Computed values

crystal  space group  case  method  remark  result
Rh₂Ru₄NbTa  Pmm2  neutral Nb vacancy defect, 32-atom cell, μ_i = μ_i(pure element)  HSE06  doubtful: it includes the strain energy of another functional's geometry  formation enthalpy 5.5 eV
NaLiZnSe2  C2/m  (001) surface, 7.9 Å film  r²SCAN+D3(BJ)-ATM  -  VBM depth below vacuum 4.7 eV
AuCo₄Sc  F4̄3m  neutral Au-on-Co antisite defect, 24-atom host supercell  PBEsol  -  density of electronic states g(E) within roughly 0.4 eV on either side of the Fermi level 1.198 states/eV per atom; spin polarisation in the vicinity of the Fermi level -68.56 %; net spin magnetization integrated over the cell 19.98 μ_B; maximum site-projected spin moment 1.454 μ_B
SnHfCd₂Cu₄S₈  Amm2  -  r2SCAN  -  electron effective mass m* 0.19 m_0
As₂SO  P1̄  -  SCAN+rVV10  doubtful: the cell and its end members may not have kept one structure  formation energy referenced to the C2/m phases of AsS and AsO 31.53 meV atom⁻¹
BiKO₂(100) surface  C2/c  9.6 Å slab  LDA  -  VBM depth below vacuum 5.5 eV
CoFeTa₄  I422  -  EAM (force field)  -  compression modulus 156 GPa
Fe₂MnB(110) surface  I4̄  11.8 Å slab  PBEsol  doubtful  workfunction 4.6 eV
U2S3OCl4  R3m  -  HSE06+D3(BJ)  -  cell volume per atom 25 A^3/atom
ordered InP₀.₄Sb₀.₆(010) surface  Immm  11.5 Å slab  r2SCAN  -  surface energy γ 0.2 J m-2
GaIn₅P₄Sb₂  Cm  neutral Sb-on-In antisite defect (site 3 of 5), 36-atom cell, μ_i = μ_i(pure element)  PET-OMAD-S (machine-learned potential)  -  formation enthalpy 1.5 eV
SnHf₈(100) surface  I4/mmm  9.5 Å slab  r2SCAN  doubtful: it includes the strain energy of another functional's geometry  surface energy γ 2.2 J m-2
HfZrSnSe6  -  Pt substituting for Zr in a sheet, 1 in 4  r2SCAN  -  substitution energy 3.4 eV
SnCu₂  P4/nmm  substitutional As impurity at the Sn site, sublattice concentration 1/8  SG4  -  density of electronic states g(E) within roughly 0.4 eV on either side of the Fermi level 0.317 states/eV per atom
Pb₄IrCo₃Nb₄  P4̄3m  -  MS2  -  calculated band gap 0.7 eV
CdKSbCl₆(112̄0) surface  P312  6.8 Å slab  N12  -  calculated band gap 3.7 eV
Hf5ZrCu10  I4mm  -  PBEsol  -  density of electronic states g(E) within roughly 0.4 eV on either side of the Fermi level 0.578 states/eV per atom; formation energy referenced to the P4/mmm phases of Zr₃Cu₅ and Hf₃Cu₅ -1.544 meV atom⁻¹
ZnHgCdSe₃  P1  -  HSE06  -  calculated widest band gap in the vicinity of the Fermi level 1.134 eV; calculated HOMO-LUMO gap 1.134 eV
B2 ZnRh(110) surface  -  6.3 Å slab  HSE06  -  workfunction 4.8 eV
BaCa3Ge2  Pmc21  -  r²SCAN+D3(BJ)-ATM+SOC  -  reciprocal of the direction-averaged inverse hole effective mass 0.382 m_0
BiAlPt₂Zr₂(110) surface  I4̄2d  11.2 Å slab  vdW-DF3-opt2  doubtful: it includes the strain energy of another functional's geometry  surface energy γ 1.8 J m-2
ScCoC2  P4/nmm  (100) surface, 11.6 Å film  r2SCAN  -  calculated band gap 0.0 eV
zinc-blende MgSe  F-43m  Pt substituting for Mg, 1 in 27  PBEsol  -  substitution energy 4.3 eV
In₄AuNi₂  -  (10-11) film, thickness t ≈ 7 Å (ordered-cell indices), Sn substitution at the outermost In sites  WC  -  workfunction 4.1 eV
Ni₆CaAs₄  P6̄m2  substitutional Cu impurity at the Ni site (11-fold site), sublattice concentration 1/18  PBEsol  -  substitution energy 0.7 eV
In₂GeSTe₂(112̄0) surface  P3m1  4.1 Å slab  HSE06  -  calculated band gap 1.2 eV
Y4Sb3Bi  Pm-3m  Te substituting for Bi, 1 in 4  MACE-MPA-0 (machine-learned potential)  -  substitution energy -1.3 eV
PtNi5Ga2  I4/mmm  neutral Ni vacancy (next to 4 Ga and 8 Ni), 32-atom cell  PBEsol+DMFT  -  max. long-lived d moment (PM state) 0.258 μ_B; largest unscreened (instantaneous) d-shell local moment 1.020 μ_B
MgZnS2  P3m1  (11-20) surface, 5.8 Å film  HSE06  -  calculated band gap 4.1 eV
CdPbBr₂I₂  C2/m  neutral Pb vacancy defect, 36-atom host supercell  r²SCAN+D3(BJ)  -  average outward relaxation of the first-neighbor shell around the defect -0.015 angstrom; maximum change in position of a host atom 0.212 angstrom
In₈Te₂Se₃S₃  Pm  substitutional Ga impurity at the In site (site 3 of 8), sublattice concentration 1/16  r²SCAN+D3(BJ)  -  cell parameter a 6.945 angstrom; length of lattice vector b 4.028 angstrom; c-axis lattice parameter 17.14 angstrom; average of the 4 shortest interatomic distances from the doping site 2.530 angstrom; relative change in volume per atom -0.995 %
CuZrHfSi₄  -  (001) film, around 7 Å in thickness, indices relative to the ordered structure's axes  SG4  -  calculated band gap 0.0 eV